According to r2SCAN, N_As at the As core of the Lomer edge dislocation in GaAs (gallium arsenide) (F-43m) (Burgers vector 1/2⟨110⟩, line along ⟨110⟩, glide plane (001), core structure: 5/7 ring, one defect per 16.0 Å of line) (remark: this method missed its lab check in Si; the clean dislocation would itself be charged; the crystal between the cell's cores is strongly sheared) has a defect–dislocation interaction energy at defect charge q = 0, with attraction counted as positive of 1.75 eV.
According to r2SCAN, 30° Shockley partial dislocation with an Ag interstitial in Si (silicon) (Fd-3m) (Burgers vector 1/6⟨112⟩, line along ⟨110⟩, glide plane (111), core structure: glide set, with its core atoms paired along the line, one defect per 15.4 Å of line) (remark: this method missed its lab check) has a binding energy to the dislocation (positive = attractive) at a Fermi level 0.14 eV above the VBM of 1.33 eV and a binding energy to the dislocation (positive = attractive) at a Fermi level 0.73 eV above the VBM of 1.45 eV.
At the HSE06 on r²SCAN geometries level, Ti on Si's site at the C core of the basal 90° Shockley partial in SiC (P63mc) (4H polytype, Burgers vector 1/3⟨1-100⟩, line along ⟨11-20⟩, glide plane (0001), core structure: glide set, with the double-period reconstruction, one defect per 12.3 Å of line) (remark: the same calculation in r2SCAN missed its lab check in Si) shows a binding energy to the dislocation (positive = attractive) at a Fermi level 0.49 eV above the VBM of 0.75 eV and a binding energy to the dislocation (positive = attractive) at a Fermi level 2.91 eV above the VBM of 1.84 eV.
According to r²SCAN on PBEsol geometries, Mg_W at the 1/2⟨111⟩ edge dislocation in W (tungsten) (Im-3m) (Burgers vector 1/2⟨111⟩, line along ⟨112⟩, glide plane (110), one defect per 7.7 Å of line) (remark: this method missed its lab check) has a binding energy to the dislocation (positive = attractive) of 1.01 eV.
At the RPBE on PBEsol geometries level, interstitial N at the 60° dislocation with Burgers vector b = 1/2⟨110⟩ in Al (aluminum) (Fm-3m) (Burgers vector 1/2⟨110⟩, line along ⟨110⟩, glide plane (111), one defect per 8.5 Å of line) (remark: the same calculation in r2SCAN missed its lab check) shows a binding energy to the dislocation (positive = attractive) of 0.29 eV.